Relaxed structures from a DFT study of interstitial O near the interface of amorphous Al2O3 on bixbyite In2O3(001)

They can include metastable forms and reference structures, such as a clean host or a free molecule. Learned potentials proposed many of the starting structures, and made any amorphous part.

A periodic cell (Al44In48O139, charge -2), relaxed in r2SCAN:
231
Lattice="10.1571 0 0 0 10.1571 0 0 0 26.5713" pbc="T T T"
O 1.874 4.46 0.192
O 3.88 9.515 0.311
In 0.086 5.029 1.034
In 2.729 7.79 0.961
In 7.605 7.831 1.092
In 0.239 9.879 1.077
In 5.312 0.59 1.246
In 2.679 2.783 1.224
In 7.789 2.863 1.271
In 5.508 5.412 1.384
O 9.347 1.283 2.112
O 4.015 4.13 2.07
O 1.266 6.475 2.097
O 6.307 9.113 2.088
O 4.069 6.842 2.359
O 9.135 8.691 2.439
O 1.764 9.202 2.406
O 3.709 1.382 2.524
O 9.031 4.231 2.53
O 6.498 4.026 2.563
O 6.94 6.571 2.57
O 6.527 1.53 2.717
O 1.462 3.588 2.739
In 7.89 0.092 3.338
In 2.682 5.259 3.282
In 5.051 2.821 3.628
In 0.5 7.754 3.632
In 10.037 2.68 3.692
In 5.565 7.791 3.655
In 2.735 0.19 3.975
In 7.711 5.109 3.97
O 9.136 6.786 4.794
O 4.045 8.735 4.774
O 8.806 1.235 4.908
O 1.391 1.686 4.86
O 3.716 4.17 4.88
O 1.754 6.351 4.869
O 6.838 9.172 4.874
O 6.422 3.552 5.092
O 6.334 6.391 5.237
O 1.293 9.1 5.198
O 4.152 1.35 5.253
O 9.2 4 5.287
In 0.201 0.468 6.221
In 2.757 2.711 6.17
In 0.163 5.566 6.174
In 7.779 7.724 6.177
In 2.704 7.766 6.187
In 5.265 9.982 6.181
In 7.834 2.653 6.29
In 5.259 4.872 6.271
O 1.299 4.041 7.191
O 4.12 6.426 7.211
O 9.211 9.094 7.185
O 6.361 1.316 7.255
O 1.762 1.286 7.59
O 8.76 6.339 7.573
O 1.364 6.807 7.639
O 6.439 8.71 7.62
O 3.669 9.193 7.551
O 9.154 1.681 7.697
O 4.04 3.648 7.703
O 6.836 4.096 7.668
In 7.77 0.12 8.405
In 2.697 5.236 8.412
In 0.54 2.698 8.742
In 4.885 7.784 8.732
In 9.973 7.763 8.737
In 5.601 2.691 8.792
In 2.706 0.157 9.091
In 7.798 5.239 9.118
O 9.153 3.643 9.89
O 6.426 6.819 9.857
O 1.342 8.749 9.891
O 6.821 1.251 9.982
O 4.04 1.726 9.952
O 1.74 4.124 9.991
O 3.645 6.371 9.973
O 8.741 9.191 9.953
O 4.106 9.143 10.328
O 1.274 1.352 10.368
O 6.389 4.051 10.37
O 9.213 6.428 10.354
In 5.214 0.524 11.328
In 2.69 2.673 11.341
In 7.804 2.694 11.284
In 0.157 4.863 11.297
In 5.256 5.603 11.278
In 2.694 7.812 11.287
In 7.741 7.784 11.28
In 0.134 9.984 11.295
O 4.142 4.031 12.183
O 6.292 9.123 12.246
O 1.24 6.421 12.34
O 9.198 1.358 12.389
O 6.804 6.37 12.621
O 6.438 1.805 12.665
O 8.762 4.114 12.652
O 4.03 6.874 12.693
O 9.106 8.762 12.655
O 1.689 9.173 12.671
O 1.367 3.64 12.762
O 3.625 1.3 12.859
In 7.689 0.122 13.429
In 2.736 5.27 13.374
In 0.408 7.725 13.803
In 4.92 2.741 13.854
In 9.989 2.732 13.918
In 5.516 7.754 13.928
In 7.864 5.31 14.15
In 2.557 0.063 14.282
O 3.81 4.257 14.821
O 8.912 6.985 14.878
O 6.977 8.971 14.895
O 4.149 9.037 15.008
O 1.053 1.412 15.084
O 6.701 3.576 15.088
O 8.669 1.128 15.208
O 5.774 1.248 15.221
O 2.104 6.298 15.234
O 9.322 4.162 15.341
O 6.09 6.154 15.258
O 1.094 8.906 15.453
Al 7.235 2 15.781
Al 7.995 8.076 15.955
Al 4.758 0.135 16.098
Al 10.124 0.179 16.095
O 3.321 1.157 16.279
Al 6.011 4.747 16.259
Al 3.035 4.939 16.279
O 1.581 3.876 16.408
Al 1.899 2.095 16.73
Al 0.034 4.782 16.721
Al 1.654 7.321 16.664
O 9.127 9.069 16.93
O 4.614 4.1 17.125
O 0.097 6.511 17.202
O 7.454 4.883 17.384
O 7.055 7.609 17.358
O 0.608 1.087 17.531
O 7.284 2.058 17.546
O 2.833 6.138 17.622
O 5.563 9.889 17.584
O 1.446 8.513 18.03
O 9.738 3.937 18.306
Al 7.975 3.47 18.405
Al 7.579 6.324 18.402
Al 9.85 8.146 18.376
O 2.427 2.789 18.459
Al 4.149 3.205 18.563
Al 5.831 8.29 18.579
Al 6.492 0.81 18.715
O 4.115 8.004 18.97
Al 0.734 0.713 19.273
Al 1.069 3.603 19.347
O 4.984 1.808 19.36
Al 3.292 6.214 19.4
O 6.178 6.592 19.372
Al 2.585 8.732 19.363
O 8.88 6.97 19.452
O 6.799 9.402 19.601
O 9.718 9.546 19.614
O 2.436 0.289 19.747
O 6.886 3.908 19.689
O 4.247 4.574 19.654
O 7.693 1.45 20.019
O 0.279 2.202 20.154
O 1.831 4.933 20.192
O 2.075 7.351 20.306
Al 5.918 5.33 20.581
Al 8.209 9.843 20.675
Al 3.92 1.021 20.772
Al 6.476 2.578 20.907
O 4.274 6.283 21.208
Al 8.548 6.81 21.27
Al 3.694 4.254 21.428
O 3.089 2.498 21.485
Al 9.252 2.286 21.561
O 5.531 1.228 21.715
O 7.298 5.682 21.685
Al 1.642 6.189 21.652
O 3.71 9.512 21.743
O 5.438 3.955 21.762
O 7.873 8.392 21.816
O 9.146 0.559 22.012
O 10.033 6.142 21.995
O 7.749 2.979 22.071
Al 3.986 7.737 22.208
O 0.135 3.425 22.455
O 2.462 4.697 22.633
Al 1.8 2.867 22.788
O 1.47 0.983 22.886
O 2.39 7.38 22.867
Al 6.922 4.269 23.073
Al 2.906 0.005 23.184
Al 10.142 0.108 23.41
Al 9.931 4.974 23.399
Al 6.933 8.322 23.396
Al 5.72 1.202 23.471
O 5.203 7.815 23.488
O 0.085 8.597 23.937
O 6.904 10.072 24.01
O 4.087 0.944 24.077
O 6.139 2.764 24.1
O 8.405 4.683 24.137
O 6.093 5.465 24.092
O 1.616 3.164 24.548
O 0.854 5.885 24.525
O 7.921 7.369 24.459
Al 1.739 7.736 24.567
O 2.469 9.393 24.649
O 9.492 1.118 24.76
Al 4.814 6.359 24.926
Al 2.304 4.874 25.126
O 4.072 4.592 25.194
Al 7.419 5.708 25.333
Al 7.925 0.466 25.413
Al 9.415 7.803 25.39
Al 5.282 3.332 25.531
O 3.119 6.837 25.457
Al 0.437 2.324 25.602
Al 3.237 0.525 25.733
O 5.981 6.75 26.305
O 0.869 8.093 26.305
O 8.612 9.22 26.285
O 4.246 2.052 26.388
O 6.596 4.201 26.42
O 1.592 1.213 26.5
O 6.955 1.314 26.544
O 8.791 6.371 26.53
O 9.512 3.257 26.564

A periodic cell (Al44In48O139), relaxed in r2SCAN:
231
Lattice="10.1571 0 0 0 10.1571 0 0 0 26.5713" pbc="T T T"
O 7.101 1.134 0.038
O 9.609 3.262 0.025
O 6.732 4.264 0.017
O 8.809 6.356 0.009
O 1.93 4.604 0.331
O 3.845 9.551 0.35
In 2.649 7.793 0.948
In 7.893 2.729 1.131
In 0.05 5.029 1.122
In 7.568 7.79 1.125
In 0.153 9.839 1.071
In 5.317 0.603 1.22
In 5.334 5.467 1.242
In 2.581 2.877 1.38
O 6.287 9.13 2.138
O 9.317 1.28 2.156
O 4.194 4.085 2.229
O 1.182 6.496 2.177
O 3.995 6.838 2.338
O 1.696 9.206 2.413
O 3.656 1.39 2.52
O 8.717 4.172 2.506
O 6.772 6.371 2.52
O 9.038 8.687 2.469
O 6.496 1.788 2.628
O 1.319 3.74 2.783
In 7.809 0.163 3.334
In 2.662 5.337 3.351
In 9.933 2.707 3.728
In 0.456 7.814 3.67
In 5.504 7.797 3.672
In 4.913 2.716 3.76
In 2.652 0.187 3.978
In 7.767 5.265 4.073
O 1.335 1.731 4.832
O 6.426 3.713 4.84
O 9.087 6.846 4.811
O 3.984 8.758 4.76
O 8.712 1.296 4.905
O 3.646 4.177 4.907
O 1.711 6.405 4.911
O 6.774 9.224 4.857
O 6.298 6.474 5.242
O 1.236 9.151 5.218
O 4.084 1.367 5.264
O 9.176 4.069 5.288
In 0.139 0.525 6.238
In 2.67 2.736 6.223
In 0.14 5.619 6.236
In 2.653 7.819 6.235
In 7.737 7.811 6.22
In 5.21 9.998 6.211
In 7.753 2.726 6.255
In 5.204 4.931 6.252
O 6.314 1.389 7.192
O 1.252 4.075 7.207
O 4.082 6.47 7.204
O 9.17 9.144 7.186
O 1.707 1.309 7.586
O 6.776 4.155 7.571
O 8.711 6.388 7.561
O 6.393 8.779 7.628
O 3.629 9.239 7.551
O 9.099 1.752 7.659
O 4.007 3.687 7.675
O 1.321 6.845 7.665
In 7.737 0.189 8.413
In 2.666 5.267 8.441
In 0.489 2.726 8.771
In 5.55 2.727 8.788
In 4.851 7.817 8.76
In 9.931 7.808 8.774
In 2.662 0.188 9.114
In 7.756 5.269 9.103
O 6.403 6.846 9.841
O 6.774 1.3 9.949
O 4 1.75 9.933
O 9.102 3.684 9.871
O 1.315 8.78 9.895
O 8.705 9.233 9.946
O 1.703 4.145 9.988
O 3.622 6.402 9.968
O 6.356 4.082 10.312
O 9.181 6.454 10.34
O 4.074 9.169 10.322
O 1.235 1.382 10.363
In 5.181 0.546 11.334
In 7.773 2.725 11.284
In 0.126 4.893 11.307
In 5.235 5.622 11.284
In 2.669 7.835 11.305
In 7.713 7.809 11.288
In 0.106 10.012 11.315
In 2.667 2.694 11.353
O 4.129 4.045 12.169
O 6.268 9.145 12.24
O 1.224 6.44 12.338
O 9.163 1.381 12.381
O 6.411 1.826 12.64
O 8.742 4.128 12.64
O 6.791 6.377 12.61
O 4.016 6.885 12.687
O 9.083 8.78 12.652
O 1.669 9.2 12.667
O 3.614 1.309 12.845
O 1.344 3.659 12.755
In 7.657 0.139 13.442
In 2.723 5.278 13.379
In 0.389 7.745 13.801
In 4.913 2.741 13.864
In 9.983 2.731 13.921
In 5.508 7.747 13.936
In 7.86 5.315 14.152
In 2.563 0.063 14.286
O 3.802 4.243 14.81
O 8.912 6.984 14.875
O 6.972 8.959 14.896
O 4.152 9.03 15.004
O 1.061 1.41 15.077
O 6.709 3.57 15.085
O 8.679 1.125 15.204
O 5.803 1.23 15.197
O 2.123 6.284 15.239
O 9.332 4.166 15.335
O 6.094 6.144 15.257
O 1.105 8.899 15.448
Al 7.247 2 15.783
Al 7.999 8.074 15.957
Al 4.784 0.122 16.088
Al 10.136 0.171 16.092
O 3.35 1.158 16.256
Al 6.031 4.739 16.263
Al 3.049 4.924 16.28
O 1.593 3.865 16.418
Al 1.92 2.083 16.718
Al 0.048 4.773 16.72
Al 1.674 7.308 16.657
O 9.138 9.06 16.929
O 4.632 4.085 17.117
O 0.112 6.506 17.201
O 7.472 4.867 17.387
O 7.074 7.588 17.364
O 0.642 1.065 17.525
O 7.296 2.051 17.547
O 2.85 6.116 17.628
O 5.581 9.875 17.583
O 1.472 8.499 18.024
O 9.763 3.925 18.311
Al 8 3.457 18.408
Al 7.606 6.304 18.406
Al 9.873 8.12 18.362
O 2.464 2.76 18.455
Al 4.183 3.179 18.551
Al 5.86 8.273 18.579
Al 6.524 0.789 18.707
O 4.151 7.968 18.975
Al 0.779 0.677 19.259
Al 1.104 3.574 19.332
Al 2.615 8.698 19.349
O 5.026 1.794 19.378
Al 3.344 6.189 19.389
O 6.225 6.579 19.405
O 8.913 6.934 19.46
O 6.823 9.383 19.603
O 9.752 9.516 19.606
O 6.925 3.903 19.705
O 4.289 4.54 19.655
O 2.481 0.249 19.765
O 7.727 1.425 20.012
O 0.33 2.168 20.141
O 1.879 4.878 20.219
O 2.116 7.316 20.303
Al 5.944 5.301 20.587
Al 8.245 9.816 20.654
Al 3.964 0.996 20.77
Al 6.511 2.547 20.903
O 4.299 6.241 21.208
Al 8.584 6.771 21.265
Al 3.717 4.215 21.421
Al 9.31 2.252 21.528
O 3.127 2.452 21.521
Al 1.671 6.143 21.626
O 5.564 1.209 21.742
O 5.474 3.933 21.786
O 7.3 5.685 21.76
O 7.912 8.356 21.811
O 3.767 9.473 21.777
O 9.194 0.526 21.99
O 7.824 2.981 22.019
O 10.066 6.096 22.004
Al 3.994 7.692 22.19
O 0.181 3.383 22.456
O 2.505 4.652 22.667
Al 1.842 2.855 22.823
O 2.412 7.315 22.862
O 1.509 0.981 22.96
Al 7.029 4.243 23.023
Al 2.964 0.004 23.189
Al 0.011 0.073 23.388
Al 10.009 4.923 23.403
Al 6.969 8.253 23.361
Al 5.737 1.167 23.5
O 5.244 7.657 23.485
O 0.079 8.563 23.939
O 6.891 9.978 24
O 6.305 2.711 24.076
O 4.132 0.88 24.153
O 8.476 4.654 24.156
O 6.118 5.239 24.272
O 7.934 7.29 24.455
Al 1.741 7.678 24.532
O 1.561 3.207 24.602
O 0.872 5.888 24.564
O 2.457 9.327 24.603
O 9.441 1.088 24.708
Al 4.824 6.416 24.899
Al 2.296 4.863 25.21
Al 5.537 3.652 25.329
O 4.08 4.66 25.306
Al 7.942 0.342 25.358
Al 7.533 5.693 25.362
Al 9.444 7.749 25.386
O 3.144 6.885 25.484
Al 0.394 2.253 25.558
Al 3.041 0.412 25.745
O 3.483 2.135 26.242
O 5.985 6.797 26.294
O 0.871 8.061 26.312
O 8.61 9.122 26.279
O 4.908 2.294 26.439
O 1.38 1.05 26.476

A periodic cell (Al44In48O139), relaxed in r2SCAN:
231
Lattice="10.1571 0 0 0 10.1571 0 0 0 26.5713" pbc="T T T"
O 6.547 4.098 0.033
O 1.985 4.544 0.247
O 3.901 9.492 0.34
In 2.7 7.789 0.936
In 7.98 2.744 0.979
In 0.229 9.826 1.03
In 0.12 4.993 1.072
In 7.587 7.749 1.091
In 2.716 2.812 1.217
In 5.35 5.428 1.25
In 5.299 0.593 1.258
O 9.279 1.229 2.069
O 1.228 6.465 2.129
O 6.355 9.119 2.098
O 4.143 4.101 2.244
O 6.297 2.316 2.257
O 4.027 6.833 2.32
O 8.77 4.152 2.443
O 9.12 8.599 2.42
O 1.725 9.193 2.401
O 3.661 1.371 2.547
O 6.796 6.347 2.504
O 1.366 3.647 2.661
In 2.642 5.283 3.309
O 6.388 1.355 3.409
In 7.983 10.131 3.382
In 9.975 2.679 3.667
In 0.505 7.761 3.656
In 5.529 7.784 3.651
In 4.769 2.762 3.852
In 2.657 0.18 3.992
In 7.776 5.222 4.035
O 4.01 8.748 4.75
O 1.347 1.73 4.831
O 6.395 3.725 4.836
O 9.102 6.812 4.791
O 8.803 1.244 4.881
O 1.723 6.377 4.884
O 6.816 9.146 4.867
O 3.591 4.199 4.956
O 9.184 4.029 5.237
O 6.306 6.448 5.226
O 1.25 9.126 5.205
O 4.026 1.351 5.336
In 0.16 0.503 6.244
In 7.746 2.683 6.19
In 0.139 5.588 6.215
In 2.67 7.796 6.222
In 7.743 7.759 6.229
In 5.226 9.979 6.188
In 2.644 2.723 6.268
In 5.218 4.93 6.265
O 6.325 1.366 7.166
O 1.231 4.062 7.224
O 4.088 6.461 7.208
O 9.181 9.117 7.181
O 3.633 9.223 7.545
O 1.69 1.289 7.606
O 9.09 1.741 7.641
O 6.793 4.121 7.56
O 8.724 6.353 7.556
O 1.326 6.828 7.642
O 6.399 8.762 7.625
O 4.008 3.686 7.691
In 7.745 0.172 8.399
In 2.663 5.26 8.446
In 0.469 2.707 8.78
In 5.561 2.709 8.774
In 4.854 7.812 8.758
In 9.941 7.79 8.766
In 2.668 0.172 9.115
In 7.757 5.245 9.097
O 6.406 6.832 9.834
O 6.778 1.286 9.939
O 4.004 1.74 9.929
O 9.099 3.671 9.881
O 1.319 8.764 9.893
O 8.711 9.221 9.938
O 1.698 4.135 9.99
O 3.622 6.394 9.97
O 6.354 4.069 10.308
O 9.183 6.441 10.331
O 4.078 9.159 10.325
O 1.238 1.37 10.367
In 5.183 0.54 11.33
In 2.669 2.688 11.349
In 7.769 2.716 11.284
In 0.126 4.886 11.31
In 5.238 5.614 11.281
In 2.671 7.827 11.307
In 7.716 7.8 11.279
In 0.108 10.001 11.311
O 4.129 4.04 12.168
O 6.272 9.139 12.235
O 1.224 6.435 12.341
O 9.164 1.375 12.38
O 6.41 1.819 12.639
O 8.741 4.123 12.643
O 6.793 6.373 12.606
O 9.085 8.771 12.647
O 4.019 6.881 12.687
O 1.672 9.195 12.668
O 3.614 1.308 12.846
O 1.346 3.654 12.756
In 7.663 0.135 13.435
In 2.724 5.275 13.379
In 0.392 7.744 13.804
In 4.913 2.742 13.861
In 9.981 2.732 13.922
In 5.508 7.75 13.933
In 7.863 5.318 14.152
In 2.56 0.067 14.286
O 3.809 4.25 14.811
O 8.912 6.989 14.877
O 6.972 8.966 14.891
O 4.152 9.038 15.006
O 1.061 1.417 15.084
O 6.713 3.574 15.085
O 8.678 1.129 15.203
O 5.798 1.24 15.203
O 2.129 6.293 15.24
O 9.337 4.173 15.338
O 6.096 6.149 15.255
O 1.104 8.907 15.449
Al 7.247 2.003 15.784
Al 8 8.083 15.953
Al 4.778 0.133 16.091
Al 10.135 0.182 16.096
O 3.344 1.164 16.267
Al 6.03 4.743 16.259
Al 3.055 4.936 16.28
O 1.6 3.876 16.419
Al 1.917 2.095 16.725
Al 0.056 4.783 16.72
Al 1.679 7.32 16.658
O 9.136 9.07 16.93
O 4.632 4.093 17.116
O 0.12 6.515 17.2
O 7.47 4.875 17.387
O 7.067 7.602 17.358
O 0.63 1.085 17.534
O 7.305 2.059 17.55
O 2.863 6.133 17.63
O 5.581 9.89 17.583
O 1.472 8.513 18.022
O 9.769 3.941 18.316
Al 8.007 3.47 18.406
Al 7.599 6.318 18.397
Al 9.874 8.135 18.359
O 2.456 2.776 18.467
Al 4.176 3.197 18.554
Al 5.86 8.293 18.575
Al 6.522 0.806 18.71
O 4.149 8 18.983
Al 0.765 0.706 19.271
Al 1.101 3.59 19.349
O 5.021 1.811 19.373
Al 3.377 6.228 19.386
O 6.212 6.588 19.391
O 8.909 6.95 19.446
Al 2.604 8.718 19.353
O 4.293 4.566 19.649
O 6.826 9.398 19.6
O 9.752 9.532 19.612
O 6.936 3.905 19.71
O 2.466 0.271 19.763
O 7.728 1.439 20.027
O 0.314 2.193 20.171
O 1.887 4.869 20.264
O 2.113 7.319 20.292
Al 5.953 5.308 20.585
Al 8.245 9.83 20.657
Al 3.948 1.014 20.765
Al 6.504 2.561 20.903
O 4.301 6.264 21.209
Al 8.579 6.78 21.247
Al 3.702 4.249 21.413
O 3.119 2.48 21.505
Al 9.284 2.268 21.565
Al 1.671 6.166 21.634
O 5.556 1.218 21.725
O 7.32 5.674 21.723
O 5.46 3.941 21.777
O 7.915 8.366 21.797
O 3.753 9.498 21.765
O 9.182 0.536 22.014
O 10.06 6.111 21.997
O 7.776 2.951 22.088
Al 4.003 7.723 22.185
O 0.168 3.383 22.518
O 2.517 4.684 22.698
Al 1.855 2.86 22.805
O 1.508 0.971 22.934
O 2.41 7.36 22.853
Al 6.948 4.241 23.064
Al 2.954 10.155 23.195
Al 6.964 8.276 23.341
Al 0.023 0.069 23.387
Al 9.956 4.954 23.399
Al 5.758 1.179 23.468
O 5.232 7.747 23.481
O 0.123 8.564 23.941
O 6.926 10.011 23.972
O 4.136 0.918 24.114
O 6.187 2.726 24.148
O 6.125 5.396 24.142
O 8.434 4.654 24.162
O 7.957 7.345 24.437
Al 1.773 7.716 24.532
O 1.726 3.138 24.587
O 0.858 5.873 24.554
O 2.51 9.364 24.655
O 9.521 1.048 24.776
Al 4.845 6.372 24.873
Al 2.35 4.879 25.127
O 4.131 4.601 25.306
Al 7.48 5.747 25.279
Al 7.951 0.335 25.364
O 3.151 6.823 25.426
Al 9.466 7.739 25.376
Al 0.527 2.237 25.533
Al 5.295 3.291 25.547
Al 3.263 0.489 25.739
O 6.02 6.743 26.281
O 0.898 8.066 26.311
O 8.638 9.129 26.286
O 4.252 2.032 26.421
O 1.624 1.171 26.518
O 6.988 1.164 26.516
O 9.681 3.259 26.497
O 8.806 6.324 26.537

A periodic cell (Al44In48O139), relaxed in r2SCAN:
231
Lattice="10.1571 0 0 0 10.1571 0 0 0 26.5713" pbc="T T T"
O 9.605 3.228 0.015
O 9.481 6.563 0.099
O 6.353 3.967 0.154
O 8.163 5.872 0.241
O 2.003 4.474 0.263
O 3.88 9.484 0.343
In 2.689 7.786 0.953
In 7.85 2.741 1.113
In 0.22 9.863 1.091
In 5.287 0.591 1.245
In 0.195 4.854 1.216
In 7.555 7.786 1.157
In 2.731 2.77 1.256
In 5.336 5.456 1.262
O 9.308 1.255 2.108
O 1.268 6.435 2.177
O 6.288 9.121 2.151
O 4.197 4.048 2.26
O 4.013 6.819 2.353
O 1.717 9.18 2.432
O 8.747 4.113 2.529
O 9.06 8.661 2.466
O 3.669 1.336 2.562
O 6.502 1.756 2.631
O 6.757 6.367 2.566
O 1.385 3.626 2.715
In 7.82 0.135 3.331
In 2.695 5.264 3.358
In 9.966 2.663 3.717
In 0.483 7.761 3.653
In 5.509 7.771 3.698
In 4.924 2.684 3.781
In 2.662 0.156 4.012
In 7.783 5.235 4.078
O 6.444 3.686 4.846
O 9.107 6.814 4.807
O 3.995 8.731 4.782
O 8.736 1.265 4.89
O 1.348 1.703 4.851
O 3.663 4.141 4.936
O 1.729 6.358 4.91
O 6.787 9.198 4.865
O 1.242 9.11 5.222
O 4.097 1.34 5.291
O 9.203 4.035 5.285
O 6.319 6.445 5.27
In 0.152 0.492 6.242
In 2.685 2.707 6.246
In 0.155 5.589 6.239
In 2.662 7.783 6.24
In 7.755 7.785 6.223
In 5.226 9.97 6.226
In 7.775 2.699 6.251
In 5.223 4.904 6.268
O 6.333 1.366 7.195
O 1.266 4.048 7.219
O 4.093 6.444 7.213
O 9.181 9.119 7.191
O 1.715 1.281 7.595
O 6.797 4.125 7.577
O 8.728 6.363 7.563
O 6.407 8.755 7.637
O 3.638 9.211 7.558
O 9.114 1.725 7.657
O 4.022 3.665 7.693
O 1.333 6.818 7.67
In 7.749 0.167 8.418
In 2.679 5.245 8.45
In 0.497 2.704 8.776
In 5.567 2.704 8.794
In 4.86 7.797 8.765
In 9.944 7.785 8.777
In 2.674 0.167 9.121
In 7.766 5.25 9.105
O 6.413 6.828 9.843
O 4.01 1.733 9.939
O 9.111 3.665 9.873
O 1.324 8.762 9.898
O 8.718 9.215 9.948
O 6.787 1.281 9.955
O 1.71 4.127 9.995
O 3.631 6.385 9.975
O 6.365 4.067 10.316
O 9.188 6.437 10.342
O 4.085 9.153 10.329
O 1.246 1.365 10.367
In 5.188 0.534 11.339
In 7.78 2.713 11.287
In 0.133 4.878 11.308
In 5.245 5.609 11.288
In 2.677 7.822 11.308
In 7.722 7.795 11.289
In 0.116 9.997 11.317
In 2.674 2.68 11.356
O 4.135 4.034 12.17
O 6.277 9.134 12.239
O 1.228 6.431 12.336
O 9.173 1.372 12.38
O 6.417 1.816 12.644
O 8.746 4.121 12.642
O 6.797 6.369 12.61
O 4.023 6.877 12.69
O 9.092 8.768 12.653
O 1.678 9.189 12.671
O 1.35 3.649 12.757
O 3.618 1.302 12.85
In 7.668 0.132 13.435
In 2.726 5.272 13.375
In 0.399 7.734 13.806
In 4.916 2.74 13.863
In 9.983 2.729 13.922
In 5.51 7.749 13.936
In 7.864 5.314 14.152
In 2.562 0.062 14.289
O 3.809 4.253 14.809
O 8.911 6.987 14.876
O 6.973 8.967 14.891
O 4.152 9.033 15.01
O 1.061 1.413 15.08
O 6.71 3.572 15.083
O 8.678 1.129 15.2
O 5.795 1.238 15.206
O 2.112 6.292 15.23
O 9.334 4.17 15.333
O 6.093 6.148 15.252
O 1.102 8.905 15.449
Al 7.246 2.001 15.781
Al 8 8.082 15.952
Al 4.778 0.129 16.094
Al 10.133 0.179 16.093
O 3.342 1.16 16.265
Al 6.024 4.743 16.254
Al 3.048 4.935 16.274
O 1.596 3.874 16.413
Al 1.914 2.091 16.72
Al 0.052 4.785 16.713
Al 1.672 7.32 16.654
O 9.134 9.071 16.928
O 4.628 4.091 17.111
O 0.113 6.515 17.197
O 7.464 4.876 17.379
O 7.064 7.603 17.353
O 0.626 1.083 17.527
O 7.305 2.054 17.547
O 2.857 6.136 17.616
O 5.582 9.888 17.584
O 1.465 8.512 18.019
O 9.76 3.938 18.303
Al 8 3.471 18.396
Al 7.596 6.319 18.389
Al 9.87 8.135 18.36
O 2.454 2.771 18.456
Al 4.173 3.192 18.545
Al 5.855 8.287 18.575
Al 6.527 0.8 18.707
O 4.143 7.996 18.975
Al 0.76 0.703 19.263
Al 1.094 3.589 19.33
Al 2.603 8.718 19.347
O 5.025 1.81 19.368
Al 3.345 6.213 19.382
O 6.21 6.587 19.383
O 8.9 6.956 19.443
O 4.284 4.558 19.641
O 6.824 9.393 19.604
O 9.746 9.531 19.613
O 2.462 0.273 19.746
O 6.931 3.901 19.703
O 7.729 1.438 20.026
O 0.307 2.194 20.154
O 1.871 4.895 20.208
O 2.107 7.329 20.294
Al 5.94 5.311 20.575
Al 3.942 1.011 20.749
Al 8.24 9.824 20.663
Al 6.489 2.555 20.888
O 4.302 6.262 21.196
Al 8.566 6.78 21.241
Al 3.7 4.231 21.4
Al 9.256 2.274 21.531
O 3.107 2.471 21.49
Al 1.663 6.159 21.625
O 5.549 1.215 21.718
O 7.311 5.668 21.71
O 3.745 9.507 21.744
O 5.451 3.932 21.764
O 7.91 8.361 21.826
O 9.169 0.548 22.006
O 10.05 6.123 21.985
O 7.75 2.938 22.088
Al 4.008 7.73 22.164
O 0.133 3.398 22.48
O 2.487 4.668 22.639
Al 1.819 2.873 22.789
O 2.427 7.342 22.84
O 1.501 0.993 22.927
Al 6.92 4.227 23.046
Al 2.958 0.031 23.17
Al 0.014 0.117 23.381
Al 9.942 4.963 23.387
Al 6.958 8.292 23.375
Al 5.75 1.194 23.462
O 5.228 7.763 23.469
O 0.131 8.606 23.91
O 6.918 10.028 23.989
O 4.124 0.952 24.105
O 8.4 4.699 24.139
O 6.066 5.411 24.082
O 6.171 2.739 24.158
O 0.884 5.871 24.501
O 7.969 7.387 24.533
Al 1.795 7.714 24.505
O 1.631 3.158 24.575
O 2.545 9.353 24.607
O 9.497 1.067 24.782
Al 4.761 6.343 24.852
Al 2.298 4.859 25.139
O 4.07 4.563 25.197
Al 7.38 5.793 25.176
Al 7.927 0.382 25.384
Al 9.516 7.903 25.372
Al 5.211 3.253 25.546
O 3.099 6.801 25.451
Al 0.476 2.262 25.582
Al 3.231 0.467 25.733
O 5.875 6.746 26.243
O 0.959 8.228 26.288
O 8.6 9.169 26.326
O 4.201 1.993 26.421
O 1.599 1.177 26.524
O 6.949 1.189 26.532
